Computed values

According to HLE16, Tl2SCl4Br2 (I4/mmm, #139) has a mean electron mass of 1.02 electron masses.
According to r2SCAN meta-GGA, tin titanium oxide (SnTiO4) (Cc, #9) has a mean electron mass of 3.71 electron masses.